Simulation summary

lone W ad-atom on Al(111) by r²SCAN+rVV10 (remark: functionals disagree on its spin) => distance to the closest Al atom at the energetically most favorable site 2.45 angstrom, z_ad − z_top(clean) at the lowest-energy site 1.68 angstrom, magnitude of the adatom's Hirshfeld magnetic moment (spin only) at the lowest-energy site 1.76 μ_B
a single W adatom on one layer of pseudomorphic Al on Ru(0001) by r²SCAN+rVV10 (remark: functionals disagree on its spin; the added element's arrangement is assumed) => distance to the closest Al atom at the energetically most favorable site 2.45 angstrom, z_ad − z_top(clean) at the lowest-energy site 1.82 angstrom, magnitude of the adatom's Hirshfeld magnetic moment (spin only) at the lowest-energy site 2.03 μ_B